Computed values

We ran transition-state theory on optB88-vdW//r²SCAN+rVV10 (no better than guessing on published processes) on the initial uptake of HfCl4 after the inhibitor aniline (100 Pa; a full layer wherever it stays) on bare Co(0001) versus amorphous SiO2 with 4.1 OH per nm² (precursor at 10 Pa) (remark: r2SCAN+rVV10 missed its lab check on sticking probabilities; first steps on ideal surfaces, not a film's selectivity; one patch of a glass that a learned potential made; the slab has a lower form; this approach missed its lab check on selectivity; uptake on Co(0001) may be too high) and found that its log10[uptake rate on Co(0001) / uptake rate on SiO2] at 150 °C is 0.0, its log10[uptake rate on Co(0001) / uptake rate on SiO2] at 250 °C is 0.0 and its log10[uptake rate on Co(0001) / uptake rate on SiO2] at 350 °C is 0.0.